MoLi2NaF6 (R-3) by SevenNet-l3i5 (machine-learned potential) -> Hill shear modulus 19.36 GPa, isotropic Young's modulus in the Voigt–Reuss–Hill (VRH) scheme 51.04 GPa, elastic stiffness constant C11 70.16 GPa, elastic stiffness constant C12 28.18 GPa, elastic stiffness constant C13 34.89 GPa, elastic stiffness constant C33 90.87 GPa
Rh3Ir (Pm-3m) by HSE12s -> DOS within ~0.2 eV of EF 0.765 states/eV per atom, mean Fermi velocity ⟨vF⟩ 7.645 10⁵ m/s
AlGa4N2As3 (R3m), ε_[1-100] = -1%, uniaxial by r2SCAN -> average transverse strain 0.296 %
Hg2PdCs2Cl8 (C2/m) by HSE06 -> cell volume per atom 33 Å3/atom